Compound  Space group  System  Theory  Remark  Result
Zr3Mo13  Amm2  -  HSE06  -  DOS within ~0.4 eV of EF 0.532 states/eV per atom
trigonal Cr2FeO8Sr  P-3m1  -  HSE06  doubtful: the cells may be in different spin or electronic states, so their differences needn't come from the stated change  DOS within ~0.4 eV of EF 0.188 states/eV per atom; largest atomic spin magnetic moment 4.011 μ_B
tetragonal MoRhTi2  P4/mmm  P4/mmm ordering, 67% unlike pairs  r2SCAN  doubtful  DOS within ~0.4 eV of EF 0.726 states/eV per atom; ΔE vs. Fm-3m order -3.301 meV/atom
Ni4Au2CuAgPb8  C2/m  -  optB88-vdW  -  DOS within ~0.4 eV of EF 0.550 states/eV per atom
tetragonal CoIr6Si7  P4/mmm  -  LDA (VWN)  -  DOS within ~0.4 eV of EF 0.507 states/eV per atom
tetragonal Al3NiPt2  P-4m2  -  PBEsol  -  DOS within ~0.4 eV of EF 0.511 states/eV per atom
monoclinic As2BiP3Y6  C2/m  lattice parameters set to La6P3As2Bi values  BEEF-vdW  -  DOS within ~0.4 eV of EF 0.122 states/eV per atom
monoclinic RhTiV  P2/c  under biaxial strain of +3% in the (001) plane, other dimensions fixed  r2SCAN  -  DOS within ~0.4 eV of EF 1.028 states/eV per atom; strain energy Es 30.91 meV/atom; average of the two in-plane principal stresses (tension taken as positive) 10.71 GPa
tetragonal KOS2V2  P4/mmm  under biaxial strain of +0.8% in the (001) plane  r2SCAN  -  DOS within ~0.4 eV of EF 0.305 states/eV per atom; largest atomic spin magnetic moment 1.739 μ_B; strain energy Es 1.774 meV/atom; average of the two in-plane principal stresses (tension taken as positive) 1.946 GPa
CuGa2Te4  C2  -  r²SCAN+rVV10  -  DOS within ~0.4 eV of EF 0.500 states/eV per atom; ΔE vs. I-42m order -0.861 meV/atom
TiAlO3  Pnma  +3% biaxial strain in the (001) plane  PBEsol  -  DOS within ~0.4 eV of EF 0.432 states/eV per atom; electron spin polarization in an energy window around EF 97.53 %; largest atomic spin magnetic moment 0.906 μ_B; strain energy Es 20.27 meV/atom; average of the two in-plane principal stresses (tension taken as positive) 11.82 GPa
HfTi3Sn2  P-3m1  P-3m1 order with 43% unlike pairs  HLE17  -  DOS within ~0.4 eV of EF 0.947 states/eV per atom
hexagonal Co3Hf2Mn  P63/mmc  -  TM  not the ground state  DOS within ~0.4 eV of EF 1.045 states/eV per atom; electron spin polarization in an energy window around EF -16.03 %
tetragonal Co4Ge6Hf  I-42m  -  LDA  -  DOS within ~0.4 eV of EF 0.519 states/eV per atom
orthorhombic B6Nb5  Cmmm  under biaxial strain of -1% in the (001) plane  PBEsol  -  DOS within ~0.4 eV of EF 0.278 states/eV per atom; strain energy Es 4.079 meV/atom; average of the two in-plane principal stresses (tension taken as positive) -6.069 GPa
tetragonal Se4SnTi  P-42c  at 3 GPa  OFR2  -  DOS within ~0.4 eV of EF 0.214 states/eV per atom